Si (space group Fd-3m), recoiling Si atom, bonded to 4 Si, 144-atom cell at 0 K, kicked about 3° off [100], 52° from pointing at a bonded neighbour, on a line that passes 1.9 Å from the Si atom 1.4 Å ahead, one trajectory after a recoil of 15.7 eV; r2SCAN molecular dynamics; time of maximum E_pot: 101.7 fs; displacement of the primary knock-on atom from its lattice site at maximum potential energy: 3.69 Å; d_min(Si–Si) reached in the cell: 1.96 Å
cubic Ir (space group No. 225), silver diffusing by the vacancy mechanism, on Ir's site, paired with a vacancy of Ir; PBEsol on r2SCAN geometries (remark: the same calculation in r2SCAN missed its lab check on differences between solutes); diffusion activation energy at the equilibrium vacancy concentration: 4.35 eV; extrinsic diffusion activation energy (fixed vacancy concentration): 2.51 eV
boron substituted for silicon at the coincidence interface between silicon-terminated CoSi₂(111) and ruthenium (0001), substituting on the most open Si site, one solute atom per 0.86 nm², matched at 7:13 surface cells, rotated by 5.2°, Ru strained by 2% and 2%; DFT (r2SCAN) (remark: not checked against measurements; an idealized interface, with no sites tried inside the Ru); E_seg relative to a substitutional site in bulk CoSi₂ (negative if bound): 0.09 eV
the reaction CHNH* → HCN* + H* on Ru(0001); r2SCAN+rVV10//rev-vdW-DF2 (remark: the same calculation in rev-vdW-DF2 missed its lab check); energy barrier for the surface reaction from the adsorbed initial state: 1.31 eV